First-principles data

[rev-vdW-DF2] CF2 on the bare tungsten (110) surface, intact molecule, surface coverage 0.88 nm^-2 (remark: at best metastable, as a reacted form is lower in r2SCAN+rVV10): shortest bond from adsorbate C to surface W = 2.05 Å